Crystal	Space group	Method	Result
Y5Cu3	No. 2	DFT-r2SCAN	mean Bader charge (Y) 1.27 e; mean Bader charge (Cu) -2.12 e
La8Co3Ru	No. 8	DFT-r2SCAN	mean Bader charge (La) 0.76 e; mean Bader charge (Co) -1.48 e; mean Bader charge (Ru) -1.67 e
La3RhAg2	Cmmm	DFT-r2SCAN	mean Bader charge (La) 1.27 e; mean Bader charge (Rh) -1.66 e; mean Bader charge (Ag) -1.08 e
Mg3Ag12In	No. 123	DFT-r2SCAN	mean Bader charge (Mg) 1.57 e; mean Bader charge (Ag) -0.43 e; mean Bader charge (In) 0.42 e
Tl2AgBr2Cl2	No. 25	r2SCAN+rVV10	mean Bader charge (Tl) 0.73 e; mean Bader charge (Ag) 0.68 e; mean Bader charge (Br) -0.47 e; mean Bader charge (Cl) -0.59 e
BaSbSe2F	P4/nmm	r2SCAN+rVV10	mean Bader charge (Ba) 1.58 e; mean Bader charge (Sb) 1.01 e; mean Bader charge (Se) -0.87 e; mean Bader charge (F) -0.85 e
YSeF	Cmcm	DFT-r2SCAN	mean Bader charge (Y) 2.16 e; mean Bader charge (Se) -1.32 e; mean Bader charge (F) -0.83 e
Ba2Au4SnBi3	No. 115	r2SCAN+rVV10	mean Bader charge (Ba) 1.33 e; mean Bader charge (Au) -0.82 e; mean Bader charge (Sn) 0.25 e; mean Bader charge (Bi) 0.12 e